Calculated properties

Sr2GeSbAs (P21/m) by r2SCAN+rVV10 => sunlight absorbed by an opaque piece 65 %, daylight through a 10 nm film 42 %, width of hyperbolic range 0.00 eV, mean interband ε2 from 800 to 2500 nm 6.8
Cr$_{5}$Ga (Cmmm) by DFT-r2SCAN => sunlight absorbed by an opaque piece 46 %, daylight through a 10 nm film 23 %, width of hyperbolic range 0.00 eV, mean interband ε2 from 800 to 2500 nm 29